DFT results

Calculations on monoclinic Sb2 Sc3 Te1 in C2/m with PBEsol (remark: doubtful: it relaxed to a cell whose proportions differ from the given one's by over 8%) yield an average DOS within approximately ±0.2 eV of the Fermi level of 0.377 states/eV per atom, an arithmetic mean of the Voigt and Reuss shear moduli of 40.94 GPa, a modulus of elasticity (Hill average) of 103.1 GPa, a Poisson's ratio (Hill) of 0.259, a longitudinal wave velocity of the polycrystalline aggregate of 4.690 km s⁻¹ and a transverse wave speed cT in a polycrystalline solid of 2.673 km s⁻¹.

With r2SCAN, we obtain for a (110) film of Co4Ni (about 8 Å thick ({210} on the underlying cubic axes), with Ru for the outermost Co) a net spin moment of 1.65 Bohr magnetons per atom.